Computed values

Calculations on Ti6GaGe5Sb4Te2 (space group Pmm2) with DFT-r2SCAN yield a G of 49 GPa and a Young modulus of 112 GPa.